First-principles data

α-cristobalite SiO2(101) with 4.9 single silanols per nm², O atom (bonded to C and Al; accepting an H bond from O; one of 2 alike) of intact adsorbed Al(OiPr)3, coverage 0.61 per nm² by PBEsol ΔSCF on r2SCAN+rVV10 geometries (remark: its lab check passed, but had no case like this) -> EB(O 1s) (adsorbate-free surface E_vac = 0, calibrated to one experimental line) 536.64 eV, O 1s chemical shift referenced to the substrate's own O 1s line -1.31 eV